According to r²SCAN+rVV10 with HSE06 band edges, SnS2 on MoO3 (remark: this method failed a lab check: barrier for holes) has a barrier height for holes going from MoO3 to SnS2 of -2.05 eV. According to r²SCAN+rVV10 with HSE06 band edges, P42/mnm SnO2(101) on R-3 CaPtF6(11-20) has a barrier height for holes going from SnO2 to CaPtF6 of 0.725 eV and a barrier height for electrons going from CaPtF6 to SnO2 of -1.07 eV. According to r²SCAN+rVV10, P2/c ScNbO4(010) on I41/amd NbBO4(110) has an ideal work of separation (W_sep) of 1.08 J m⁻² and a minimum interfacial distance of 2.04 Å. According to r²SCAN+rVV10 with HSE06 band edges, a monoclinic Cu2SiS3(010)/tetragonal InGaSb2(112) [zincblende (110)] heterostructure, fit 2 has a barrier height for holes going from Cu2SiS3 to InGaSb2 of -0.899 eV and a barrier height for electrons going from InGaSb2 to Cu2SiS3 of 1.49 eV. At the r²SCAN+rVV10 level, Pm-3m YMg(100) on Fm-3m CaO(100) shows a minimum interfacial distance of 2.45 Å and a dipole potential step across the interface of 2.82 eV. At the r²SCAN+rVV10 level, tetragonal dicobalt boride (110) on a tetragonal manganese dioxide (100) substrate (remark: this method failed a lab check: work of separation) shows an ideal work of separation (W_sep) of 3.07 J m⁻². At the r²SCAN+rVV10 with HSE06 band edges level, an orthorhombic La2TiO5(001)/orthorhombic Sr3As4(010) heterostructure shows a barrier height for holes going from La2TiO5 to Sr3As4 of -3.35 eV and a barrier height for electrons going from Sr3As4 to La2TiO5 of 0.616 eV. At the r²SCAN+rVV10 with HSE06 band edges level, SnS2 on HfNBr (remark: this method failed a lab check: barrier for holes) shows a barrier height for holes going from HfNBr to SnS2 of 0.394 eV. According to r²SCAN, Fe in Al at 400 K has a free energy of solute segregation to grain boundaries of -0.332 eV, a segregation energy at the most favourable site of -0.720 eV and a volume change per solute atom of -7.77 Å³. At the r²SCAN+rVV10 level, monoclinic Nb2Se3(10-1) on a cubic titanium carbide (100) substrate shows an ideal work of separation (W_sep) of 0.535 J m⁻², a minimum interfacial distance of 2.90 Å and a Φ(Nb2Se3) − Φ(TiC) of 0.225 eV. According to r²SCAN+rVV10, tetragonal molybdenum dioxide (100) on an orthorhombic Y3TaO7(110) substrate has a minimum interfacial distance of 1.85 Å and a dipole potential step across the interface of 2.13 eV. At the r²SCAN+rVV10 level, fcc gold(100) on an orthorhombic potassium niobate (100) substrate (remark: this method failed a lab check: work of separation) shows an ideal work of separation (W_sep) of 0.341 J m⁻². At the r²SCAN+rVV10 level, Pu2C3-type yttrium sesquicarbide (110) on a fcc copper(110) substrate, fit 2 shows an ideal work of separation (W_sep) of 2.48 J m⁻², a minimum interfacial distance of 1.97 Å and a Φ(Y2C3) − Φ(Cu) of -1.59 eV. According to r²SCAN+rVV10, cubic RbHgF3(110) on a tetragonal tin dioxide (100) substrate has an ideal work of separation (W_sep) of 1.22 J m⁻², a minimum interfacial distance of 1.99 Å and a dipole potential step across the interface of -0.666 eV. At the r²SCAN+rVV10 with HSE06 band edges level, a P-AuBr(001)/tetragonal barium titanate (100) heterostructure shows a barrier height for holes going from AuBr to BaTiO3 of -0.611 eV and a barrier height for electrons going from BaTiO3 to AuBr of -1.39 eV. At the a dielectric-dependent hybrid + SOC level, the β-Ga1.25Al0.75O3/β-Ga2O3 heterojunction on a (010) β-Ga2O3 substrate shows a barrier height for electrons going from β-Ga1.25Al0.75O3 to β-Ga2O3 of -0.748 eV, a calculated energy gap of β-Ga1.25Al0.75O3 of 5.78 eV and a calculated energy gap of β-Ga2O3 of 5.04 eV.